Simulation summary

| Crystal | Symmetry | Theory | Atomic volume [Å³ per atom] |
|---|---|---|---|
| ordered Cs0.5Rb0.5Cd4As3 | #10 | DFT-PBE | 28.7 |